r2SCAN on HSE06 geometries run on monoclinic ZrO2 (P21/c), F on O's site next to interstitial F, charge -1, spin 1/2, on the O site with 3 Zr at a mean 2.09 Å, about C1 symmetry, nucleus: Zr with 6 O at 2.13 to 2.30 Å and 2 F at 2.31 to 2.52 Å, with the most spin (remark: hardly checked against measurements for such a metal; much of the isotropic part may be the PAW potential's error; the isotropic part is numerically unsure by about 3 MHz; the orbital term is left out, and may be large; the isotropic part lacks core polarization; in a test radical the isotropic part was over 25% off the all-electron value) finished: a_iso(⁹¹Zr) = 87.0 MHz
B3LYP-D4/C-PCM run on the third transition state in the aqueous cleavage of the Si-O bond of SiF3-OSiH3 (a cluster model of SiO2) by H3PO4, 2 further explicit waters, etchant at 1 mol/L, associative path; at this point: H transfer finished: d(Si–O) for the bond to the leaving group = 1.804 Å, imaginary frequency magnitude = 691 cm^-1
LAK run on Nb substituting for Hf in a stack of monoclinic HfO₂(010) sandwiched between Mo(110) electrodes with 5.6 extra O atoms/nm², interface 2, m-HfO₂ side, 10.5 Å from the electrode's surface plane, site bonded to 7 O, 9.4×10¹³ /cm² (remark: one site in one model; a level is partly filled, so the charge isn't a whole one) finished: number of electrons transferred from the defect to the electrode (Bader) = 0.02, Q_Bader(Nb) = 2.58 e
HISS run on interstitial hydrogen in amorphous indium gallium zinc oxide (In:Ga:Zn = 3:2:1), N = 174 atoms, sample 1, E_F − E_CBM = 0, with respect to ½H₂ (remark: a learned potential made the glass; not checked against measurements) finished: E_f at the most stable site (q = +1) = -0.90 eV